| Formula | Symmetry | System | Method | Remark | Result |
|---|---|---|---|---|---|
| Ag2 Ba1 Ge1 S4 | I-42m | - | HSE | - | high-frequency dielectric constant 5.52; minimum optical phonon frequency at q = 0 17 cm^-1; ω_max(Γ) with LO–TO splitting 419 cm^-1 |
| Cu2 Mg1(0001) surface | P63/mmc | - | r²SCAN | - | surface energy σ 1.43 J/m² |
| CaFe2O4-type SrY2O4 | - | - | r²SCAN | - | ion-clamped dielectric constant (r²SCAN) 3.85 |
| baddeleyite-type ScOF | - | wavelength: 193, thickness: 2000, diameter: 50, bias: 3, gap: HSE06, bands: semilocal, shift: -0.4 | a photodiode's simulation (drift-diffusion from r2SCAN and HSE06, with an input set by hand) | with an input set by hand | bandwidth (BW) as a photodiode 1.08 GHz; quantum efficiency at a wavelength of 193 nm 100 %; bandwidth-efficiency product 1.08 GHz; J_sat 109.0 A/cm² |
| monoclinic perovskite BiScO3(111) surface | - | - | r²SCAN | - | ionisation energy 5.51 eV |
| β-Li3PO4 | Pmn21 | (110) surface | r2SCAN+rVV10 | - | ionisation energy 6.14 eV |
| Gd3 In1 O6 | R-3 | - | derived from displacements and Berry phases for the dielectric response (r2SCAN+rVV10) | - | lowest polar phonon frequency 188 cm^-1 |
| C3 Hf1 Zr2 | P-3m1 | - | r²SCAN | - | line resistivity at 8 nm linewidth and 300 K (square cross-section, r2SCAN) 55.4 micro-ohm cm |
| Ca1 O4 Ru1 | P2/c | - | r²SCAN | - | site magnetic moment (max.) 0.78 μ_B; volume magnetization μ_0M 0.00 T; E(lowest non-FM order) − E(FM) -41 meV per magnetic atom |
| Al5 Mn4 Ru1 | Pmmm | - | r²SCAN | - | mean atomic volume 13.7 Å3/atom |
| K2 Ni3 Se4 | Fddd | temperature: 600, doping: 19 | r²SCAN | - | Fermi surface complexity factor at an electron concentration of 10¹⁹ cm⁻³ and 600 K 2.8; n-type PF_best/PF_worst at 600 K and the optimal doping for the best axis 1.8; hole Fermi-surface complexity factor (carrier density 10¹⁹ cm⁻³, T = 600 K) 1.8; ratio of the maximum p-type power factor along the best axis to the worst-axis power factor at the same carrier concentration and 600 K 176.9 |
| Sr2GdMoO6 | P21/c | - | r2SCAN+U | - | total magnetic moment per atom 0.00 μB per atom |